First-principles data

Q: What does r2SCAN give for Ag5BiS4 (Immm)?
A: The electron effective mass is 0.34 electron masses.

Q: What does HSE06 give for Na3AgU2Te6 (C2/m)?
A: The computed least direct gap is 1.49 eV.